We ran DFT (r2SCAN) on an In atom (bonded to 5 O at 2.05 to 2.23 Å) in a-InGaZnO4 at a low density of 5.24 g/cm³ (pristine structure from quench run 1) (remark: such values missed their lab check, which had only other elements; a learned potential made the glass) and found that its quadrupole coupling C_Q of ¹¹⁵In is 204 MHz and its field-gradient asymmetry η is 0.75.